DFT results

Within DFT-r2SCAN, Sc₂SeTe₃Tl₂ (R-3m, rhombohedral) is found to have an E_f of -1.2 eV atom⁻¹.
Nb9AuIn (R3m) was studied in DFT-PBEsol, where its E_f equals 0.0 eV atom⁻¹.
Within DFT-HSE06, Ga₂InP₄Tl (I-4, tetragonal) is found to have an E_f of -0.3 eV atom⁻¹.
Within DFT-r2SCAN, C₃CaGa (Pmmm, orthorhombic) is found to have an E_f of 0.0 eV atom⁻¹.
AlV (Fd-3m, cubic) was studied in DFT-r2SCAN, where its E_f equals -0.2 eV atom⁻¹.
MnTiO4 (Pmc21) was studied in r²SCAN+U, where its E_f equals -2.5 eV atom⁻¹.
Within r²SCAN+U, CaCu2O2 (I41/amd) is found to have an E_f of -1.6 eV atom⁻¹.
In2Se3 (Cm) was studied in optB86b-vdW, where its E_f equals -0.5 eV atom⁻¹. As measured, In2Se3 (phase not stated) has a formation enthalpy of -82 kcal/mol (298 K).